DFT results

In-Ga-O in the amorphous phase (In:Ga at. ratio 1:1), O atom (neighbours Ga at 1.92 Å (which has 4 O), In at 2.15 Å (5 O), In at 2.25 Å (6 O), In at 2.34 Å (6 O); 3.96 Å from the defect) at an O vacancy (charge +2; the missing O was bonded to 1 In and 2 Ga; nearest metals Ga at 2.1 Å, In at 2.3 Å, Ga at 2.4 Å, Ga at 3.0 Å and In at 3.5 Å); LAK ΔSCF on r2SCAN geometries (remark: not checked against measurements; a learned potential made the glass; without the cell's charged background, about 0.2 eV higher per unit of positive charge); O 1s core-level shift (CLS) from the mean O binding energy in the pristine film: 0.20 eV